Computed values

Crystal  Space group  System  Method  Remark  Result
TiN(001)/Zr-ended orthorhombic perovskite-structured CaZrO3(010)  -  -  r2SCAN+rVV10  -  separation between the metal and substrate slabs 2.11 angstrom
Ir3Hf on amorphous Al2O3  -  -  r2SCAN with HSE06 band edges  a learned potential made the glass; doubtful  p-SBH 3.76 eV
β-Al0.5In0.25Ga1.25O3/β-Al1.5In0.25Ga0.25O3 on β-Al0.5In0.25Ga1.25O3(001)  -  -  a dielectric-dependent hybrid+SOC  this method failed a lab check: barrier for holes  valence band discontinuity ΔEv (positive if higher in β-Al0.5In0.25Ga1.25O3) 0.399 eV
Zr3Te  No. 38  (001) surface plane  GGA-PBEsol  -  surface energy σ 0.8 J/m2
Fm-3m TiC(100) contact on Pnma MoO3(100)  -  -  r2SCAN+rVV10 with HSE06 band edges  this method failed a lab check: a barrier's change between two metals on one substrate  n-SBH 0.278 eV; p-SBH 2.93 eV
I41/amd TiO2(112)/I41/amd In2S3(001) interface  -  -  r2SCAN+rVV10 with HSE06 band edges  -  valence band discontinuity ΔEv (positive if higher in TiO2) -1.83 eV; conduction band discontinuity ΔEc (positive if higher in TiO2) -0.172 eV
Rh2Si/GaSb(001)  -  -  r2SCAN with HSE06 band edges  this method failed a lab check: a barrier's change between two contacts on one III–V crystal; this method failed a lab check: a barrier's change between two nitrides or other such compounds on Si or Ge  n-SBH 0.529 eV; p-SBH 0.00863 eV
P63/mmc Mg(0001) on 4H SiC(0001)A  -  -  r2SCAN+rVV10  this method failed a lab check: work of separation  work of interfacial separation 2.65 J/m2
Pnma GdGaO3(100)/F-43m BN(110)  -  -  r2SCAN+rVV10  -  work of interfacial separation 1.54 J/m2; shortest film–substrate distance 1.54 angstrom; dipole potential step across the interface -2.52 eV
R-3c AlF3(01-12) on P3121 BeF2(10-10)  -  -  r2SCAN+rVV10  -  work of interfacial separation 2.15 J/m2; shortest film–substrate distance 1.55 angstrom; dipole potential step across the interface 1.20 eV
CaErIr2  No. 123  (102) surface plane  r²SCAN  -  workfunction 3.4 eV
Pm-3m RuAl(110) on Fd-3m ZnGa2O4(110)  -  -  r2SCAN+rVV10 with HSE06 band edges  this method failed a lab check: a barrier's change between two metals on one substrate  n-SBH 0.728 eV; p-SBH 3.69 eV